At the ωB97M-V//ωB97X-D3(BJ) level, the pre-reaction complex of the gas-phase oxidative addition Ru(CH2CHCHCH2)(CO)2 + HCl → RuH(CH2CHCHCH2)Cl(CO)2 (total electron spin 0) (remark: not checked against measurements) shows an enthalpy change from the free reactants at 298 K of -42.7 kJ mol⁻¹.

At the ωB97M-V without VV10//ωB97X-D3(BJ) level, gaseous Ir(allyl)(CO)2 (name: (allyl)dicarbonyliridium) shows a magnitude of the dipole moment of 2.60 D.

At the RPBE level, ruthenium monoaluminide (RuAl) [Pm-3m, #221] ([111] tensile test under a steady hydrostatic tensile preload of 2 GPa, otherwise free to deform, stress and strain zeroed after preloading) (remark: past the first instability in r2SCAN) shows a true stress at 30% elongation of 19.4 GPa.

At the a collision-limit estimate on ωB97M-V//PBE0-D3(BJ) level, the gas-phase reaction MnCp(CO)2(PMe3) → MnCp(CO)(PMe3) + CO (remark: not checked against measurements; unsure, as CCSD(T) disagrees) shows a log10 of the upper limit to the high-pressure-limit rate constant (s⁻¹) at 200 °C of 0.4, a log10 of the upper limit to the high-pressure-limit rate constant (s⁻¹) at 300 °C of 3.8 and a log10 of the upper limit to the high-pressure-limit rate constant (s⁻¹) at 400 °C of 6.1.